According to LDA (VWN), HfIn2 [P4/mmm, No. 123] has a theoretical E_gap of 0.00 eV.
According to GGA-PBEsol, Cu2TiSe3 [C2/m, No. 12] has a volume per atom of 18.7 Å3/atom.
According to vdW-DF-cx, Rh2Ru [Immm] (on the lattice of Rh2Ni) has a theoretical E_gap of 0.00 eV.
At the DFT-LDA level, Ga5PBi3Sb [Imm2, No. 44] shows a density of states N(E) averaged over approximately EF ± 0.2 eV of 0.080 states/eV per atom.
At the MACE-MPA-0 (machine-learned potential) level, Rb2MgGeTe4 [I-42m, No. 121] (+0.8% (100) biaxial strain) shows a volume per atom of 38.2 Å3/atom.
According to rMS-RPBEl, SnPt2S2TeSe3 [Cm, No. 8] (remark: doubtful: it includes the strain energy of another functional's geometry) has a mixing enthalpy with respect to C2/m SnPt2S2Se4 and C2/m SnPt2S2Te4 of -5.445 meV per atom.
According to SCAN+rVV10, NaBO2 [I-42d, No. 122] (remark: doubtful) has a hole effective mass (harmonic mean over directions) of 1.685 mₑ.
According to r2SCAN+D3(BJ)-ATM, SnSi2O6 [C2, No. 5] has a highest zone-center phonon frequency of the computed cell of 1077 cm-1 and a mixing enthalpy with respect to P3221 SiO2 and P3221 SnO2 of 6.966 meV per atom.
According to HSE, KInMo2O8 [P-3m1, No. 164] has a theoretical direct band gap of 5.822 eV.
At the HSE level, Rh2AgSn [Fm-3m, No. 225] shows a theoretical E_gap of 0.00 eV.
According to DFT-LDA, Cu6SnSb [Fm-3m, No. 225] has a density of states N(E) averaged over approximately EF ± 0.2 eV of 0.276 states/eV per atom.
At the MACE-MPA-0 (machine-learned potential) level, Zr2SnN [P63/mmc] (remark: without LO-TO splitting) shows a highest phonon wavenumber at q = 0 (without LO–TO splitting) of 444 cm-1.
According to MACE-MPA-0 (machine-learned potential), D0a TaNi3 has an E_form of -0.36 eV per atom.
At the r²SCAN level, SrMgAsO4F [C2/c, No. 15] (remark: doubtful) shows a hole effective mass (harmonic mean over directions) of 4.311 mₑ.
At the MACE-MPA-0 (machine-learned potential) level, ReFeB2 [Amm2, No. 38] shows an E_form of -0.23 eV per atom.
At the GGA-PBEsol level, ordered Cd0.75Hg0.25Te [Amm2, No. 38] shows a volume per atom of 36.2 Å3/atom.
According to r2SCAN+D3(BJ), HfSeS [P2/m] has a highest zone-center phonon frequency of the computed cell of 315.8 cm-1 and a mixing enthalpy with respect to P-3m1 HfS2 and P-3m1 HfSe2 of 3.554 meV per atom.
According to HSE, CsRbGeBr2Cl2 [I4mm, No. 107] has a volume per atom of 36.9 Å3/atom.
At the MS-PBEl level, Zr5Al [Cmmm] shows a density of states N(E) averaged over approximately EF ± 0.4 eV of 1.085 states/eV per atom.
At the HSE level, CuAl3Ga2O8 [Imm2] shows a modulus of rigidity (Hill average) of 88.73 GPa, a Young's modulus (Voigt–Reuss–Hill average) of 232.2 GPa, a highest zone-center phonon frequency of the computed cell of 784.6 cm-1, a Poisson's ratio (Voigt–Reuss–Hill average) of 0.309, a longitudinal wave velocity of the polycrystalline aggregate of 7.957 km/s and a transverse elastic wave velocity in the polycrystal of 4.186 km/s.
At the rVV10 level, BaCa2I6 [R-3m] shows a hole effective mass (harmonic mean over directions) of 0.696 mₑ, a modulus of rigidity (Hill average) of 6.92 GPa, a Young's modulus (Voigt–Reuss–Hill average) of 17.99 GPa, an elastic stiffness coefficient c11 of 26.33 GPa and an elastic stiffness coefficient c12 of 10.26 GPa.
At the MN15-L level, ordered Ca2PI0.5Br0.5 [P2/m, No. 10] (remark: doubtful) shows an average electron effective mass of 0.45 mₑ.
According to GFN1-xTB (tight binding), GeBi2Se4 [R-3m, No. 166] (pressurized to 1.5 GPa) has a wavenumber of the lowest-lying optical phonon at the Brillouin zone centre (negative if imaginary) of -183.1 cm-1.
At the RPA@r2SCAN level, ScTaN2 [R3m] (remark: doubtful: it includes the strain energy of another functional's geometry) shows an E_form of -1.66 eV per atom.
At the vdW-DF2 level, Pd8Te [I4/mmm, No. 139] (under uniaxial strain of -2% in the [001] direction) shows a density of states N(E) averaged over approximately EF ± 0.2 eV of 1.003 states/eV per atom.
At the LAK level, GaB2P3 [P3m1, No. 156] (pressurized to 16 GPa) shows a volume per atom of 13.2 Å3/atom.
According to r²SCAN, CsRb2Br3F6 [C2/m, No. 12] has a hole effective mass (harmonic mean over directions) of 3.164 mₑ, a highest zone-center phonon frequency of the computed cell of 455.7 cm-1 and a mixing enthalpy with respect to R-3m RbBrF2 and R-3m CsBrF2 of 0.536 meV per atom.
According to mTASK, Cr2InB2 [Cmmm, No. 65] has a density of states N(E) averaged over approximately EF ± 0.4 eV of 0.664 states/eV per atom.
According to GGA-PBEsol, CsRb3AuBr3 [Amm2, No. 38] has an average electron effective mass of 0.60 mₑ.
According to DFT-LDA, GeSiO3 [R-3, No. 148] (remark: doubtful: it relaxed to a cell whose proportions differ from the given one's by over 8%) has a wavenumber of the lowest-lying optical phonon at the Brillouin zone centre (negative if imaginary) of 152.6 cm-1.
According to GGA-PBEsol, Na2LiGaI4 [I4/mmm] has a hole effective mass (harmonic mean over directions) of 0.268 mₑ, a modulus of rigidity (Hill average) of 10.16 GPa, a Young's modulus (Voigt–Reuss–Hill average) of 25.90 GPa, an elastic stiffness coefficient c11 of 42.29 GPa, an elastic stiffness coefficient c12 of 6.04 GPa and an elastic stiffness coefficient c13 of 8.10 GPa.
According to PET-MAD-S 1.6+D3(BJ) (machine-learned potential), chalcopyrite CuBS2 has a volume per atom of 13.9 Å3/atom.